Simulation summary

* Ga2ZnS4(101) (I-42m, No. 121), t_film = 9.3 Å: GGA-PBEsol specific surface energy 0.62 J m⁻²
* Ga2AlN3(100) (Imm2, No. 44), t_film = 7.9 Å: PBE+D3(BJ) (remark: doubtful: it includes the strain energy of another functional's geometry) specific surface energy 2.36 J m⁻²
* YB4(100) (P4/mbm, No. 127), t_film = 7.0 Å: PET-OMat-S (machine-learned potential) specific surface energy 2.21 J m⁻²
* ordered Sn0.5Si0.5C(110) (I-42d, No. 122), t_film = 10.1 Å: rev-vdW-DF2 (remark: doubtful: it includes the strain energy of another functional's geometry) specific surface energy 2.57 J m⁻²
* BiRh2Zr2Sb(11-20) (R3m, No. 160), t_film = 4.5 Å: PET-MAD-S 1.6 (machine-learned potential) specific surface energy 1.50 J m⁻²
* NiRu(11-20) (R-3m, No. 166), t_film = 9.1 Å: r2SCAN meta-GGA specific surface energy 2.78 J m⁻²
* PtPdSi2 (Pmc21), (010) surface, 12.0 Å film: MACE-MPA-0 (machine-learned potential) specific surface energy 1.75 J m⁻²
* VTiO4(010) (Cmmm, No. 65), t_film = 6.6 Å: SevenNet-l3i5 (machine-learned potential) specific surface energy 0.35 J m⁻²
* chalcopyrite ZnGeAs2(110) (I-42d, No. 122), t_film = 10.2 Å: optB86b-vdW (remark: doubtful: it includes the strain energy of another functional's geometry) specific surface energy 0.77 J m⁻²
* Y2O3(010) (Pccn, No. 56), t_film = 18.2 Å: GGA-PBEsol specific surface energy 0.73 J m⁻² [observed: Y2O3 (cubic, Ia-3): mean surface energy 1.66 J/m² (surface enthalpy)]
* TiO2(B), (001) facet, t_film = 12.5 Å: DFT-LDA (remark: doubtful: it includes the strain energy of another functional's geometry) specific surface energy 0.77 J m⁻² [observed: TiO2 (rutile, P42/mnm): mean surface energy 2.2 J/m² (calorimetry)]
* Al3Cu4(11-20) (R-3m, No. 166), t_film = 6.7 Å: EAM (force field) specific surface energy 1.36 J m⁻²